Simulation summary

Calculations on a vacuum-separated Hf₀.₅Zr₀.₅O₂ (110) slab containing 6 cation planes and constructed from the tetragonal structure (space group P42/nmc) (indices based on a 3.6 × 3.6 × 5.2 Å unit cell, layered Hf/Zr ordering, 2 adsorbed HCl per face, 26 Å² surface cell) with one-shot HSE06 on r2SCAN+rVV10 orbitals and geometries (remark: not checked against measurements; it may have no barrier to the lower form; only metastable) yield a surface formation energy (mean of both faces, relative to the crystal and free HCl at 0 K) of 0.1 J/m², a formation energy relative to monoclinic P21/c bulk and gas-phase HCl at 0 K of 150.7 meV per cation and an energy of adsorption on the initially bare film, per HCl (negative when energetically favoured) of -1.409 eV.
With one-shot HSE06 on r2SCAN+rVV10 orbitals and geometries, we obtain for an unsupported (110) thin film of polar orthorhombic HfO₂ (space group Pmn21) with a thickness of 5 metal-atom layers (Miller indices referred to a 3.4 × 5.1 × 3.8 Å cell, 2 H₂O adsorbed per 47 Å² surface cell on each side) (remark: the same calculation in r2SCAN+rVV10 missed its lab check) a surface formation energy (mean of both faces, relative to the crystal and free H2O at 0 K) of 0.4 J/m² and an energy of adsorption on the initially bare film, per H₂O (negative when energetically favoured) of -1.337 eV.
With r2SCAN+rVV10, we obtain for a free-standing (001) slab of polar orthorhombic (Pca21) ZrO₂ with 6 cation layers (polar c axis, NH₂⁻ groups added to the positive face and H⁺ ions to the negative face, 1 of each per 27 Å² surface cell) (remark: not checked against measurements) a surface formation energy (mean of both faces, relative to the crystal and free NH3 at 0 K) of 1.6 J/m², a formation energy relative to monoclinic P21/c bulk and gas-phase NH₃ at 0 K of 473.5 meV per cation and a ΔE_bulk of the parent phase relative to the m-phase (P21/c) of 34.8 meV per cation.